First-principles data

MgGaAlS3Te (P1); DFT-PBEsol (remark: doubtful); hole eff. mass (directional harmonic avg.): 1.381 mₑ
Ba2AlInO5 (Fmm2); DFT-HSE06; calculated band gap Eg: 3.27 eV
monoclinic GaNaO8Se2 (No. 12); DFT-PBEsol; atomic volume: 13.3 Å^3/atom
trigonal HgMg2Te6Zn3 (No. 156), using the Cd2HgZn3Te6 cell parameters; PBEsol0; calculated lowest direct bandgap: 1.932 eV
monoclinic NbSe4Ti (No. 10), -2% biaxial strain parallel to (001); vdW-DF3-opt2; atomic volume: 20.9 Å^3/atom
tetragonal Cd4SSe3 (No. 121); DFT-HSE06; calculated band gap Eg: 1.61 eV
rhombohedral Ge2SeTe (No. 160), uniaxially strained by +1.5% along [1-100]; r2SCAN+rVV10; cell length c: 23.77 Å; mass density: 5.426 g cm⁻³; mean nearest-neighbour (NN) spacing: 2.679 Å; shortest Ge–X distance (X in the first shell): 2.603 Å; longest Ge–neighbour distance in the first coordination sphere: 2.773 Å; mean transverse normal strain: -0.535 %
monoclinic GeLi2PbS3Se (No. 8), (010) biaxial strain, ε∥ = +2%, ε⊥ = 0; HISS; calculated lowest direct bandgap: 3.327 eV
monoclinic Al4As5Ga4P3 (No. 8); GFN1-xTB (tight binding); atomic volume: 22.4 Å^3/atom
monoclinic BiS4Sb3Te2 (No. 8); r2SCAN+D3(BJ); a: 19.29 Å; b-axis length: 4.050 Å; cell length c: 7.098 Å; mass density: 5.779 g cm⁻³; mean nearest-neighbour (NN) spacing: 2.753 Å; lattice parameter β (conventional cell): 96.92 °
rhombohedral AlGa4P3Sb2 (No. 160); DFT-PBEsol; atomic volume: 23.4 Å^3/atom
rhombohedral LiScTe2 (No. 166); DFT-r2SCAN; formation energy per atom: -1.39 eV per atom
cubic AlPtTa (No. 216), using the TaPtGa cell parameters; DD-r2SCANH; calculated lowest direct bandgap: 1.012 eV
rhombohedral Bi2O4Sr (No. 166), uniaxially strained by +1.5% along [11-20]; CHGNet 0.3.0+D3(BJ) (machine-learned potential); min. optical phonon freq. at Γ (imag. as negative): 39.19 1/cm
trigonal OTi6 (No. 162), uniaxially strained by +1% along [11-20]; DFT-HSE06 (remark: without LO-TO splitting); top zone-centre optical mode: 509 1/cm
Mn2Pb (P63/mmc); TM; DOS near EF (about ±0.4 eV): 0.751 states/eV per atom; spin polarization near EF: -32.74 %; largest atomic spin magnetic moment: 3.289 μB
trigonal Al2AsGa2P3 (No. 156); MACE-MPA-0 (machine-learned potential) (remark: without LO-TO splitting); top zone-centre optical mode: 410 1/cm
orthorhombic BiO4P (No. 63); DFT-PBEsol; formation energy per atom: -2.04 eV per atom; vs experimental value: BiO4P (monoclinic, P21/c): formation enthalpy -1173 kJ/mol
hexagonal Au2MgY (No. 194); vdW-DF; DOS near EF (about ±0.2 eV): 0.639 states/eV per atom
orthorhombic SnTaTi2 (No. 40); MACE-MPA-0 (machine-learned potential); min. optical phonon freq. at Γ (imag. as negative): 70.90 1/cm
orthorhombic AlRhTa (No. 74); DFT-r2SCAN; formation energy per atom: -0.61 eV per atom
triclinic AgCuGePbS3Se (No. 1); DFT-r2SCAN; min. optical phonon freq. at Γ (imag. as negative): 14.73 1/cm
rhombohedral Ba3P2Se8 (No. 166); DFT-PBEsol; shear modulus (VRH average): 15.50 GPa; polycrystalline Young's modulus (Hill): 40.92 GPa; elastic stiffness constant C11: 70.82 GPa; elastic stiffness constant C12: 36.39 GPa; elastic stiffness constant C13: 15.39 GPa
monoclinic AlHg2 (No. 11); PET-OMAD-S (machine-learned potential) (remark: without LO-TO splitting); top zone-centre optical mode: 232 1/cm